Simulation summary

MgSiO3 [Pbcn], interstitial Cl by r2SCAN, against HSE06's band edges → EC − ED 4.86 eV, min(ET − EV, EC − ET) for the deepest defect level 1.77 eV, acceptor CTL w.r.t. VBM 1.77 eV
Y2Be2O5 [P-1, triclinic], H interstitial by r2SCAN, against HSE06's band edges → EC − ED 1.87 eV, acceptor CTL w.r.t. VBM 3.80 eV, min(ET − EV, EC − ET) for the deepest defect level 1.87 eV, formation energy of H_i⁺ at the VBM relative to H2 gas -2.43 eV
HgBe7Te8 [C2], interstitial H by r2SCAN, against HSE06's band edges → EC − ED 1.70 eV, acceptor CTL w.r.t. VBM 0.81 eV, min(ET − EV, EC − ET) for the deepest defect level 0.81 eV, formation energy of interstitial H⁺ with the Fermi level at the valence band maximum 1.32 eV
tetragonal strontium titanium oxide [I4/mcm, tetragonal], Al substitutional on Ti by r2SCAN, against HSE06's band edges → EC − ED 2.89 eV, depth of the impurity acceptor level above the top of the valence band 0.49 eV, min(ET − EV, EC − ET) for the deepest defect level 0.49 eV
TiSi5O12 [C2, monoclinic], H interstitial by r2SCAN, against HSE06's band edges → EC − ED 1.73 eV, min(ET − EV, EC − ET) for the deepest defect level 1.73 eV, acceptor CTL w.r.t. VBM 4.95 eV, formation energy of H_i⁺ at the VBM relative to H2 gas -2.45 eV
magnesite (MgCO3) [R-3c], interstitial Ni by r2SCAN, against HSE06's band edges → EC − ED 2.88 eV, acceptor CTL w.r.t. VBM 5.94 eV, min(ET − EV, EC − ET) for the deepest defect level 2.88 eV
Cd2Ga2S5 [C2, monoclinic], P substitutional on S by r2SCAN, against HSE06's band edges → EC − ED 1.80 eV, acceptor CTL w.r.t. VBM 1.47 eV, min(ET − EV, EC − ET) for the deepest defect level 1.41 eV, acceptor-related emission peak energy 0.94 eV, classical capture barrier 0.42 eV
SnGe4O9 [C2, monoclinic], Cu interstitial by r2SCAN, against HSE06's band edges → EC − ED 1.87 eV, min(ET − EV, EC − ET) for the deepest defect level 1.87 eV, acceptor CTL w.r.t. VBM 2.80 eV
CaPdO3 [Pnma, orthorhombic], La substitutional on Ca by a hydrogen-like model (on r2SCAN's band mass) (remark: a hydrogen-like estimate) → EC − ED 0.06 eV, min(ET − EV, EC − ET) for the deepest defect level 0.06 eV
ZrTe2O8 [P2/c, monoclinic], K interstitial by r2SCAN, against HSE06's band edges → EC − ED 1.11 eV, min(ET − EV, EC − ET) for the deepest defect level 1.11 eV
HgZn3Te4 [I-42m], interstitial H by r2SCAN+rVV10, against HSE06's band edges → EC − ED 0.65 eV, acceptor CTL w.r.t. VBM 0.98 eV, min(ET − EV, EC − ET) for the deepest defect level 0.65 eV, formation energy of interstitial H⁺ with the Fermi level at the valence band maximum 1.12 eV
B2AsP [I-42d, tetragonal], H interstitial by r2SCAN, against HSE06's band edges → EC − ED 0.79 eV, acceptor CTL w.r.t. VBM 1.08 eV, min(ET − EV, EC − ET) for the deepest defect level 0.79 eV, formation energy of interstitial H⁺ with the Fermi level at the valence band maximum 2.31 eV